Y-Co-Au compound Y$_5$Co$_2$Au [I4/mcm] by r2SCAN, for the best-conducting or the mean polarisation (remark: above a zero of ε1 at 0.67 eV that is too damped to count) => first plasmon energy E$_p$ (best-conducting or mean polarisation) 12.79 eV
Th-Fe-Al compound ThFe$_2$Al$_{10}$ [Cmcm] by r2SCAN, for the best-conducting or the mean polarisation (remark: above a zero of ε1 at 0.27 eV that is too damped to count) => first plasmon energy E$_p$ (best-conducting or mean polarisation) 16.47 eV
CaNi5 [P6/mmm] by r2SCAN, for the best-conducting or the mean polarisation => first plasmon energy E$_p$ (best-conducting or mean polarisation) 8.01 eV
rubidium gallium arsenide Rb$_3$Ga$_2$As$_2$ [Immm], wavelength: 1550, thickness: 10 by r2SCAN, for the best-conducting or the mean polarisation => first plasmon energy E$_p$ (best-conducting or mean polarisation) 0.79 eV, photon energy for an interband contribution of 1 to the imaginary permittivity (light polarized along the best-conducting direction or polarization-averaged) 1.84 eV
Lu3PtAl3Ge2 [P-62m] by r2SCAN+rVV10, for the best-conducting or the mean polarisation (remark: above a zero of ε1 at 0.92 eV that is too damped to count) => first plasmon energy E$_p$ (best-conducting or mean polarisation) 16.37 eV
Mn-Pt-Zn compound Mn$_2$Pt$_5$Zn [P4/mmm] by r2SCAN, for the best-conducting or the mean polarisation (remark: above a zero of ε1 at 1.11 eV that is too damped to count) => first plasmon energy E$_p$ (best-conducting or mean polarisation) 21.95 eV
iron cobalt silicide Fe$_3$Co$_4$Si [I4/mmm] by r2SCAN, for the best-conducting or the mean polarisation (remark: above a zero of ε1 at 1.13 eV that is too damped to count) => first plasmon energy E$_p$ (best-conducting or mean polarisation) 17.72 eV
magnesium zirconium nitride MgZr$_5$N$_6$ [P$\bar{3}$m1] by r2SCAN+rVV10, for the best-conducting or the mean polarisation => first plasmon energy E$_p$ (best-conducting or mean polarisation) 2.59 eV
Y5Ge6 [Cmmm] by r2SCAN, for the best-conducting or the mean polarisation (remark: above a zero of ε1 at 1.54 eV that is too damped to count) => first plasmon energy E$_p$ (best-conducting or mean polarisation) 15.20 eV
lithium nickel silicide Li$_2$Ni$_{12}$Si$_7$ [P$\bar{6}$] by r2SCAN, for the best-conducting or the mean polarisation (remark: above a zero of ε1 at 3.78 eV that is too damped to count) => first plasmon energy E$_p$ (best-conducting or mean polarisation) 18.60 eV
iron phosphide Fe$_3$P [Fm$\bar{3}$m] by r2SCAN, for the best-conducting or the mean polarisation (remark: above a zero of ε1 at 1.10 eV that is too damped to count) => first plasmon energy E$_p$ (best-conducting or mean polarisation) 21.60 eV
iridium germanide Ir$_5$Ge$_7$ [I4mm] by r2SCAN, for the best-conducting or the mean polarisation (remark: above a zero of ε1 at 0.53 eV that is too damped to count) => first plasmon energy E$_p$ (best-conducting or mean polarisation) 20.77 eV
Hf4N3 [R3m] by r2SCAN, for the best-conducting or the mean polarisation (remark: above a zero of ε1 at 0.26 eV that is too damped to count) => first plasmon energy E$_p$ (best-conducting or mean polarisation) 18.64 eV
magnesium hafnium nitride MgHf$_2$N$_3$ [Pnma] by r2SCAN, for the best-conducting or the mean polarisation => first plasmon energy E$_p$ (best-conducting or mean polarisation) 2.38 eV
Nb-Ga compound NbGa$_3$ [I4/mmm] by r2SCAN, for the best-conducting or the mean polarisation (remark: above a zero of ε1 at 0.37 eV that is too damped to count) => first plasmon energy E$_p$ (best-conducting or mean polarisation) 15.95 eV
Ti-Nb-Pd compound Ti$_2$NbPd [Fm$\bar{3}$m] by r2SCAN+rVV10, for the best-conducting or the mean polarisation (remark: above a zero of ε1 at 1.76 eV that is too damped to count) => first plasmon energy E$_p$ (best-conducting or mean polarisation) 9.98 eV
lead lanthanum oxide PbLa$_3$O$_2$ [I4/mmm] by r2SCAN, for the best-conducting or the mean polarisation (remark: above a zero of ε1 at 0.95 eV that is too damped to count) => first plasmon energy E$_p$ (best-conducting or mean polarisation) 12.96 eV
tantalum aluminum carbide Ta$_3$AlC [Cmcm] by r2SCAN, for the best-conducting or the mean polarisation (remark: above a zero of ε1 at 0.80 eV that is too damped to count) => first plasmon energy E$_p$ (best-conducting or mean polarisation) 21.23 eV
rock-salt ScSe by r2SCAN, for the best-conducting or the mean polarisation => first plasmon energy E$_p$ (best-conducting or mean polarisation) 2.50 eV
ω-Hf by r2SCAN, for the best-conducting or the mean polarisation (remark: above a zero of ε1 at 1.44 eV that is too damped to count) => first plasmon energy E$_p$ (best-conducting or mean polarisation) 16.91 eV
AgZn5 [P-62m] by r2SCAN+rVV10, for the best-conducting or the mean polarisation => first plasmon energy E$_p$ (best-conducting or mean polarisation) 11.59 eV
protactinium arsenide PaAs$_2$ [P4/nmm] by r2SCAN+rVV10, for the best-conducting or the mean polarisation (remark: above a zero of ε1 at 0.96 eV that is too damped to count) => first plasmon energy E$_p$ (best-conducting or mean polarisation) 17.87 eV
bismuth magnesium oxide Bi$_3$MgO$_6$ [R$\bar{3}$] by r2SCAN, for the best-conducting or the mean polarisation (remark: above a zero of ε1 at 0.70 eV that is too damped to count) => first plasmon energy E$_p$ (best-conducting or mean polarisation) 10.02 eV
Hf$_3$C$_2$O [C2/m], wavelength: 633, thickness: 10 by r2SCAN, for the best-conducting or the mean polarisation (remark: above a zero of ε1 at 2.42 eV that is too damped to count) => first plasmon energy E$_p$ (best-conducting or mean polarisation) 20.21 eV